1. As replacing Ga near the interface of Al2O3 on As-terminated In0.5Ga0.5As(001), 5.4 Å into In0.5Ga0.5As from interface 2, lower As-terminated (001) In0.5Ga0.5As against Al2O3, site bonded to 4 As: TASK (remark: one site in one model; one charge is only metastable; the same calculation in HSE06 missed its lab check) transition level above valence band of In0.5Ga0.5As (+2/+1) -0.10 eV, transition level above valence band of In0.5Ga0.5As (0/-1) 0.98 eV